## monoclinic Ca3Cd4ZnO8 (space group C2/m)
DFT (r2SCAN) results
principal EFG component V_zz at the Zn site: 7.25 ×10²¹ V/m²
electric field gradient asymmetry η at the zinc nucleus: 0.00
unsigned quadrupole coupling constant (QCC) of Zn: 21.4 MHz
highest-frequency Zn NQR line: 6.42 MHz

## tetragonal CaIrPN (space group P4/nmm)
DFT (r2SCAN) results
modulus of elasticity in shear: 89.5 GPa
Young's modulus of elasticity: 226 GPa
Poisson ratio (ν): 0.26
D_calc: 7.61 g cm⁻³
modulus of hydrostatic compression: 158 GPa
elastic anisotropy (universal index): 0.38

## orthorhombic Cs2RhO3 (space group Cmcm)
hybrid DFT (HSE06) results
computed minimum direct band gap: 2.10 eV

## orthorhombic NaIrIn3 (space group Cmmm), Mössbauer hyperfine parameters of 193Ir
DFT (r2SCAN) results
iridium isomer shift referenced to metallic iridium: -0.54 mm/s

## LaYSb2O8 (space group I-4)
r²SCAN + spin-orbit coupling results
VB spin splitting: 31 meV
spin-splitting energy ΔE (CB): 0.00 meV

## tetragonal Sc2CoAl4Ge2 (space group I4/mmm)
DFT (r2SCAN) results
Ge 4s orbital occupancy per atom: 1.4
centroid of the occupied Ge 4s PDOS (E_F = 0): -8.93 eV
Ge 4p orbital occupancy per atom: 3.2
centroid of the occupied Ge 4p PDOS (E_F = 0): -3.17 eV

## tetragonal GdAu2Si2 (space group I4/mmm)
DFT (r2SCAN) results
plasma energy ħω_p: 4.40 eV
RMS Fermi velocity: 7.53 ×10⁵ m/s
ρ·λ: 20.4 ×10⁻¹⁶ Ω m²
lowest Drude plasma frequency: 4.16 eV
Drude plasma energy (maximum over directions): 4.51 eV
ρ_0λ along the best axis: 20.1 ×10⁻¹⁶ Ω m²

## tetragonal HfGeS (space group P4/nmm)
DFT (r2SCAN) results
lightness in the CIE L*a*b* color space: 72
a* value: 0.00
b* (CIELAB color): -1
CIELAB chroma C*: 1